Calculated properties

Task: estimate the RPBE on r2SCAN geometries result for interstitial La in amorphous Pd80Si20 (relaxed from the largest voids, mean over sites) (remark: not checked against measurements; a learned potential made the glass; other atoms move most in some hops).
Answer: solution energy at the easiest hop's saddle (against bulk La) -0.95 eV

Q: What does PBEsol on HSE06 geometries give for a pair made of a lattice vacancy and substitutional nitrogen (VGe–NGe) in α-Ge (at the measured lattice, charge -2, spin 1/2, about Cs symmetry, nucleus: Ge with 4 Ge at 2.46 to 2.50 Å, 4.44 Å from the atom with the most spin, mean of 2 alike) (remark: probably depends on the cell's size; sensitive to the k-mesh; the isotropic part lacks core polarization)?
A: The isotropic ⁷³Ge hyperfine coupling a is -6.63 MHz and the axial ⁷³Ge hyperfine coupling b (A∥ = a + 2b) is -0.89 MHz.

Task: estimate the LAK on r2SCAN geometries result for a Ga atom (bonded to 5 O; 2.55 Å from the defect) at an O vacancy (charge +2; the missing O was bonded to 1 In and 2 Ga; nearest metals In at 2.3 Å, Ga at 2.5 Å, Ga at 2.9 Å, Ga at 3.1 Å and Ga at 3.3 Å) in amorphous indium-gallium oxide (1:5 In:Ga) (remark: such values missed their lab check; a learned potential made the glass; includes a lasting rearrangement of the glass).
Answer: quadrupole coupling C_Q of ⁷¹Ga 36.2 MHz

Q: What does PBEsol on HSE06 geometries give for a pair made of a hydrogen interstitial and a substitutional scandium impurity at the hafnium site (H_i–Sc_Hf) in orthorhombic HfO2 (Pca21, orthorhombic) (charge -1, spin 1/2, about C1 symmetry, nucleus: Hf with 7 O at 2.05 to 2.22 Å, 4.68 Å from the atom with the most spin) (remark: this charge is never the stable one; the electron may be partly the host's own)?
A: The net spin on the atom (in its Voronoi cell) is 0.018 electrons.

Q: What does HSE06 ΔSCF on r2SCAN+rVV10 geometries give for a Si atom (in F3Si; bonded to 3 F, and to O of the surface) of reacted SiF4 (split into F3Si (on O) and F (on In)) on adsorbate-free In2O3(111) in the bixbyite structure (coverage 0.56 per nm²) (remark: its lab check passed, but had no case like this; other products may be lower)?
A: The core-level Si 2p3/2 binding energy (from the vacuum level of the adsorbate-free surface, calibrated to one measured line) is 109.05 eV.

Q: What does PBE0-D3(BJ)//ωB97X-D3(BJ) give for the gas-phase ligand exchange SiF4 + TiCl4 → SiClF3 + TiCl3F (remark: not checked against measurements)?
A: The reaction enthalpy at 298 K is 29.4 kJ/mol.

Q: What does HSE06 on r2SCAN geometries give for an O atom (neighbours Ga at 1.78 Å (which has 4 O), Zn at 1.91 Å (4 O), Zn at 1.94 Å (5 O); 3.29 Å from the defect) at an O vacancy holding one H (charge -1; as H on metal; the missing O was bonded to 2 Ga and 1 Zn; nearest metals Zn at 1.8 Å, Ga at 1.9 Å, Ga at 2.1 Å, Zn at 2.7 Å and Ga at 3.4 Å) in amorphous gallium-zinc oxide (1:2 Ga:Zn) (remark: such values missed their lab check; a learned potential made the glass; metals trap two of the electrons, and in HSE06 such forms are almost never as stable as charge +1)?
A: The quadrupole coupling C_Q of ¹⁷O is 4.31 MHz and the field-gradient asymmetry η is 0.64.

Q: What does optB88-vdW on rev-vdW-DF2 geometries give for an ordered monolayer of the phosphonic acid C8H19O3P (R-PO(OH)2 → RPO3H* + ½ H2, R = octyl) on unfunctionalized TiC(100) (4.29 molecules per nm², 2 per cell) (remark: not checked against measurements)?
A: The reaction energy per molecule (from the uncoated surface and the gas, negative if favourable) is -2.82 eV.

Q: What does HSE06 give for a nitrogen interstitial (N_i) in ZB GaAs (in its lowest form at each charge) (remark: the spin is unsure)?
A: The transition level above the valence band top at a hydrostatic volume change of -1.5% (+1/0) is 0.056 eV, the transition level above the valence band top at a hydrostatic volume change of +1.5% (+1/0) is 0.074 eV, the transition level above the valence band top at -2% biaxial strain in the (001) plane in the most favourable orientation (+1/0) is 0.026 eV, the transition level above the valence band top at -1% strain under uniaxial stress along [110] in the most favourable orientation (+1/0) is 0.031 eV and the transition level above the valence band top at +1% strain under uniaxial stress along [110] in the most favourable orientation (+1/0) is 0.042 eV.

Q: What does r2SCAN+rVV10 give for (001)-oriented polar orthorhombic Hf0.5Zr0.5O2 (space group Pca2_1) between short-circuited (110)-oriented tungsten electrodes (8 cation planes thick, ordered alloy, bcc W strained to fit the film, abrupt single-domain model, polarization counted from cubic fluorite, with 1/2 F added for each outermost cation at its top interface, polarized toward the top interface) (remark: the same calculation in HSE06 missed its lab check)?
A: The electron barrier (interface that the polarization points toward) is 2.17 eV.

Q: What does r2SCAN on HSE06 geometries give for a pair made of a substitutional lithium impurity at the magnesium site and a substitutional boron impurity at the magnesium site (LiMg–BMg) in cubic MgO (Fm-3m, cubic) (charge -1, spin 1/2, about Cs symmetry, nucleus: Mg with 6 O at 2.04 to 2.14 Å and 1 B at 2.51 Å, 2.51 Å from the atom with the most spin, mean of 2 alike) (remark: the isotropic part lacks core polarization)?
A: The isotropic ²⁵Mg hyperfine coupling a is -3.98 MHz and the axial ²⁵Mg hyperfine coupling b (A∥ = a + 2b) is -0.13 MHz.

Task: estimate the ωB97X-D3(BJ) result for the reactant complex of the gas-phase ligand exchange Ti(N(CH3)2)3Cp + Zn(C2H5)2 → Ti(N(CH3)2)2(C2H5)Cp + Zn(N(CH3)2)(C2H5) (singlet).
Answer: Ti-N distance (bond that the reaction breaks) 1.96 Å, Ti-N Mayer bond order (bond that the reaction breaks) 0.86, Zn-C distance (bond that the reaction breaks) 2.01 Å, Zn-C Mayer bond order (bond that the reaction breaks) 0.92, Ti-C distance (bond that the reaction forms) 3.85 Å and Ti-C Mayer bond order (bond that the reaction forms) 0.07

Q: What does RPBE ΔSCF on r2SCAN+rVV10 geometries give for a surface Ta atom (bonded to H and 10 Ta; level with the adsorbate-free surface's top heavy atom) beside reacted SiMe2(NMe2)2 (split into C4H12NSi (on Ta), C2H5N (on Ta) and H (on Ta)) on uncovered (110) face of tantalum (coverage 0.81 per nm²) (remark: its lab check passed, but had no case like this; other products may be lower)?
A: The core-level Ta 4f7/2 binding energy (from the Fermi level, calibrated to one measured line) is 21.89 eV and the core-level Ta 4f7/2 binding-energy shift (relative to the substrate's own line) is 0.32 eV.

Task: estimate the r²SCAN result for a substitutional potassium impurity at the molybdenum site (KMo) in orthorhombic Mo2C (Pbcn, orthorhombic) (rich limits set by the pure elements or spontaneous vacancies, ignoring other compounds) (remark: not checked against measurements).
Answer: solution energy (Mo-rich, K from bulk K) 5.74 eV and solution energy (C-rich, K from bulk K) 5.49 eV

Q: What does harmonic transition-state theory on rev-vdW-DF2 give for the bond-breaking step CH3NCH* → CH3N* + CH* on the Al/Cu-terminated (101) slab of θ-CuAl2 (remark: this method missed its lab check on barriers; a lower path, on which other bonds change too, may exist)?
A: The log10 of the forward rate constant in s⁻¹ (200 °C) is -3.8, the log10 of the forward rate constant in s⁻¹ (300 °C) is -0.9 and the log10 of the forward rate constant in s⁻¹ (400 °C) is 1.2.

Q: What does r2SCAN+rVV10 give for the reaction Al(OH)2* + F* → Al vacancy + AlF(OH)2(g) at a top Al atom (originally bonded to 5 F) on α-AlF3(01-12) at its fivefold-coordinated site (1.92 nm² cell) (remark: not checked against measurements)?
A: The desorption energy of the etch product is 6.32 eV.

Task: estimate the r²SCAN result for an O atom (bonded to 1 In, 1 Ga and 2 Zn; 3.43 Å from the defect) at an O vacancy (charge +2; the missing O was bonded to 1 In, 1 Ga and 1 Zn; nearest metals Zn at 2.4 Å, Ga at 2.8 Å, In at 2.9 Å, Ga at 3.1 Å and Ga at 3.2 Å) in amorphous In-Ga-Zn oxide (In:Ga:Zn = 1:2:1) (remark: such values missed their lab check; a learned potential made the glass).
Answer: quadrupole coupling C_Q of ¹⁷O 4.08 MHz and field-gradient asymmetry η 0.44

Q: What does r2SCAN+rVV10//rev-vdW-DF2 give for scission of surface-bound CCHCO into surface-bound CHC and CO on Ir(100) (remark: not checked against measurements)?
A: The reaction energy (each species adsorbed separately) is -1.41 eV.

Q: What does HSE06 on r2SCAN geometries give for an O atom (neighbours Zn at 1.92 Å (which has 4 O), Ga at 2.07 Å (5 O), Zn at 2.24 Å (5 O), In at 2.30 Å (5 O), In at 2.34 Å (5 O); 2.88 Å from the defect) at an O vacancy (charge +2; the missing O was bonded to 3 In and 1 Zn; nearest metals In at 2.3 Å, In at 2.3 Å, In at 2.4 Å, Zn at 2.8 Å and Zn at 3.3 Å) in a-In–Ga–Zn–O with cation ratio In:Ga:Zn = 2:1:3 (remark: such values missed their lab check; a learned potential made the glass)?
A: The quadrupole coupling C_Q of ¹⁷O is -1.06 MHz and the field-gradient asymmetry η is 0.80.

Q: What does HISS give for a substitutional zinc impurity at the germanium site (ZnGe) in rutile GeO2 (net spin 2 μB at charge 0 and 1 μB at charge -1, in a metastable form at charge 0) (remark: a lower electronic state was found; such values missed their lab check)?
A: The vertical emission energy if radiative (electron capture at charge 0) is 1.95 eV and the vertical photoionization energy (hole release from charge 0) is 3.09 eV.

Task: estimate the HSE06 result for a pair made of a hydrogen interstitial and a substitutional scandium impurity at the hafnium site (H_i–Sc_Hf) in HfZrO4 (Pc, monoclinic) (an ordered alloy, in its lowest form at each charge) (remark: not checked against measurements).
Answer: change in formation energy at a hydrostatic volume change of -1.5% (charge 0) 31 meV, change in formation energy at a hydrostatic volume change of +1.5% (charge 0) -35 meV, change in formation energy at -2% biaxial strain in the (001) plane (charge 0) 16 meV, change in formation energy at +2% biaxial strain in the (001) plane (charge 0) -37 meV, change in formation energy at -1% strain under uniaxial stress along [100] (charge 0) 5 meV and change in formation energy at +1% strain under uniaxial stress along [100] (charge 0) -4 meV

Q: What does ωB97X-D3(BJ) give for the reactant complex of the gas-phase ligand exchange TiCpCl3 + Zn(C2H5)2 → Ti(C2H5)CpCl2 + Zn(C2H5)Cl (singlet)?
A: The Zn-Cl distance (bond that the reaction forms) is 2.93 Å and the Zn-Cl Mayer bond order (bond that the reaction forms) is 0.08.

Q: What does PBEsol give for cation-codoped polar orthorhombic ZrO2 containing La (6.25% of cation sites) and Mo (3.12% of cation sites) (stress-free, one quasi-random Zr29La2MoO64 cell, uniform polarization reversal with the polar and spacer layers swapping roles) (remark: the same calculation in r2SCAN+rVV10 missed its lab check; real films switch at far lower fields)?
A: The intrinsic coercive field from the path's steepest slope (forward) is 5.9 MV/cm and the intrinsic coercive field from the path's steepest slope (backward) is 6.9 MV/cm.

Task: estimate the HSE06-D3(BJ)//r2SCAN+rVV10 result for the etch step *PH2 + *PH → *P + PH3(g) (PH3 forming from PH2 and a neighbouring PH; once the site has reacted with 3 HF) on (110) face of GaP with no preadsorbed species (1.25 nm² cell) (remark: not checked against measurements; the initial surface may have a lower form; the product's form varies between like surfaces).
Answer: reverse barrier (from the adsorbed products) 0.36 eV

Q: What does r²SCAN give for Ru at the Rh(111)/TaN(0001) coincidence interface with N-terminated WC-type TaN (most stable site, one solute atom per 1.00 nm², matched at 16:13 surface cells, rotated by 13.9°, TaN strained by 1.5% and 1.5%) (remark: an idealized interface, with no sites tried inside the TaN)?
A: The shortest Ru-Rh distance from the solute is 2.64 Å, the Bader charge of the Ru solute is 0.28 e, the Hirshfeld magnetic moment of the Ru solute is 0.00 μB and the Voronoi volume of the Ru solute is 13.4 Å³.

Q: What does r²SCAN give for I-doped In2O3 (Ia-3, 4.8×10²⁰ cm⁻³, 1.04% of O sites substituted) (periodic array of neutral dopants, at the undoped r2SCAN lattice, no spin-orbit coupling) (remark: not checked against measurements)?
A: The shift on doping of the lowest level into which the valence band edge splits is -0.029 eV, the spectral weight of the lowest level into which the valence band edge splits is 88 %, the shift on doping of the second-lowest level into which the valence band edge splits is 0.064 eV and the spectral weight of the second-lowest level into which the valence band edge splits is 8 %.

Q: What does r²SCAN give for an added Cl atom (bonded to 2 Zr at 2.53 to 2.61 Å and 1 Ti at 2.54 Å; 2.3 Å into the monoclinic ZrO2(010) from the electrode's outer plane) at Cl on O's site (2.3 Å into the monoclinic ZrO2(010) from the electrode's outer plane) in a stack of monoclinic ZrO2(010) between TiN(001) electrodes (remark: one small model of the interface; the stack has a lower, rebuilt form; includes a wider rearrangement of the stack; the stack's own moments are left out)?
A: The Bader charge of Cl (ground state) is -0.73 e and the gain of electrons on the atom with a core hole (in the bands within about 1 eV of the Fermi level) is 0.02.

Q: What does r2SCAN+rVV10 give for a substitutional beryllium impurity at the antimony site (BeSb) in monoclinic BiSbTe3 (P2/m, monoclinic) (an ordered alloy)?
A: The Bader charge of the Be atom (defect charge -1) is 1.55 e.

Task: estimate the PBE0-D3(BJ) on r2SCAN+rVV10 geometries result for one triplet O2 molecule in amorphous Al2O3 (at one cell's bottleneck, centred 1.2 Å from the nearest atom of the undisturbed glass, closest contact O to Al 2.02 Å) (remark: not checked against measurements; a learned potential made the glass; bonds of the glass change; the search can miss sites where the gas takes an electron or reacts; for the intact gas, which may also react with the glass; what the saddle joins is unconfirmed; the barrier is only a lower bound for its path; the gas is partly an ion, which semilocal DFT favours; some of the gas's spin passes to the glass; a lower path may be missing).
Answer: barrier to permeation (highest point of the easiest path through the glass, relative to the free gas) 4.94 eV and barrier to diffusion (highest point of the easiest path through the glass, relative to the lowest site) 3.57 eV

Task: estimate the HISS result for an O vacancy with added NH near the interface of orthorhombic Hf0.5Zr0.5O2(100) on amorphous SiO2 (0.3 Å into the orthorhombic Hf0.5Zr0.5O2 from interface 1) (remark: one site in one model; not checked against measurements).
Answer: passivation reaction energy (negative if exothermic) exchanging atoms with N2 molecules and H2 molecules (Fermi level at mid-gap of orthorhombic Hf0.5Zr0.5O2) -0.56 eV and passivation reaction energy (negative if exothermic) from NH3, releasing H2 (Fermi level at mid-gap of orthorhombic Hf0.5Zr0.5O2) 0.67 eV

Q: What does r2SCAN+rVV10//rev-vdW-DF2 give for Mo(acac)3(ads) → Mo(CH3C(O)CC(CH3)O)(acac)2(ads) + H(ads) on NH-precovered Mo(110) (6.8 NH/nm²) (1.75 nm² cell, acac: acetylacetonate) (remark: the same calculation in rev-vdW-DF2 missed its lab check on clean surfaces' barriers)?
A: The activation barrier from the adsorbed reactant is 0.50 eV, the energy of the transition state relative to the gas-phase reactant is -3.77 eV and the energy of the transition state less that on the clean surface, both relative to the gas is 2.64 eV.

Task: estimate the result of a mean-field microkinetic model on r2SCAN+rVV10//rev-vdW-DF2 (worse than guessing on published processes) for Ti(CH3CH(CH3)O)4/Si3H8 thermal ALD of TiSi2 on Si-terminated C49-TiSi2(021) (a < c < b setting) (doses: 10 Pa for 2 s then 100 Pa for 10 s, with 5 s purges) (remark: this model missed its lab check; growth from the precursor alone may be false; the model has no sink for the precursor's carbon, so any that stays limits growth; no growth of TiSi2, with solid SiC favoured; that may be false, as this functional puts deposition too far uphill; not yet steady).
Answer: net Si growth per cycle (200 °C) 0.00 atoms/nm² and net Ti growth per cycle (200 °C) 0.00 atoms/nm²